DFT results

L12 Al3Sc Σ5 (210)[001] STGB containing Co substituted for Sc, solute coverage 0.89 atoms/nm²; RPBE (remark: not checked against measurements); segregation energy relative to the equivalent site in bulk Al3Sc (negative if bound), most stable site -0.92 eV